When Co2HfSi2 (I4/mmm) is calculated with HSE06, the mean atomic volume is 13.0 Å³/atom.